First-principles data

PBE+D3(BJ) gives Bi2Sb2Se3TeS2 (space group Cm) a ΔE_mix vs. Cm Bi2Sb2Se3Te3 and Cm Bi2Sb2Se3S3 of -15.49 meV atom⁻¹.